Computed values

DFT (PBEsol) gives ordered Ga$_{0.5}$Al$_{0.5}$As (P3m1) a lowest optical phonon at the zone centre (negative if imaginary) of 61.40 cm⁻¹.

MEAM (force field) gives Fe$_{4}$CoNi$_{3}$ (I4/mmm) a lowest optical phonon at the zone centre (negative if imaginary) of -67.11 cm⁻¹.